First-principles data

formula  symmetry  system  method  remark  result
AlN3Sc2  P-3m1  +1% [11-20] uniaxial strain  GGA-PBEsol  -  V/N 10.3 Å³/atom
BNaS2  P2_1/c  -  HSE06@PBE  -  calculated band gap 3.16 eV
Ge9Si  I-4m2  -  GGA-PBE  -  modulus of rigidity (Hill average) 45.27 GPa; VRH-averaged elastic modulus E 108.4 GPa; second-order elastic constant C11 124.5 GPa; second-order elastic constant C12 18.05 GPa; second-order elastic constant C13 36.47 GPa; second-order elastic constant C33 105.7 GPa
Pt2PdNiGe4  Pm  -  PET-OMat-S (machine-learned potential)  -  modulus of rigidity (Hill average) 46.94 GPa; VRH-averaged elastic modulus E 125.8 GPa
GaIn5Se4Te2  P3m1  +1.5% [11-20] uniaxial strain  HSE06@PBE  doubtful: the gap is so narrow that the bands may be crossed or inverted  calculated min. direct gap 0.031 eV
BiGeSbTe4  -  sheet, ε_biax = +1% in plane  HSE06@PBE  doubtful: the k-points may have missed a band edge, or a crossing of bands  ionization potential (IP) 5.55 eV
C3PbSi2  I-4m2  -  LDA  without LO-TO splitting  highest Γ-point phonon frequency 776 cm⁻¹
SnGe  Imm2  -1.2% biaxial strain in the (100) plane  GGA-PBEsol  -  longest center-to-vertex distance in the Ge coordination polyhedron 2.642 Å; ε_⊥ (normal to the (100) plane) 0.985 %